Computed values

Calculations on an Y–H defect pair (Y_Hf–H_i) in monoclinic HfO2 in P2_1/c, #14 (in its lowest form at each charge) with DD-r²SCAN (remark: the pair may not be bound; not checked against measurements) yield a lowest principal value of the elastic dipole (positive if it expands the crystal) (charge -2, Fermi level at the valence band top) of 8.6 eV, a middle principal value of the elastic dipole (positive if it expands the crystal) (charge -2, Fermi level at the valence band top) of 13.2 eV and a highest principal value of the elastic dipole (positive if it expands the crystal) (charge -2, Fermi level at the valence band top) of 20.1 eV.
Calculations on Al on Si's site next to Be on Si's site in 4H-SiC in P63mc (in its lowest form at each charge) with HSE06 hybrid DFT (remark: the spin is unsure; not checked against measurements) yield a lowest principal value of the elastic dipole (positive if it expands the crystal) (charge 0) of -0.4 eV, a middle principal value of the elastic dipole (positive if it expands the crystal) (charge 0) of 6.2 eV and a highest principal value of the elastic dipole (positive if it expands the crystal) (charge 0) of 7.7 eV.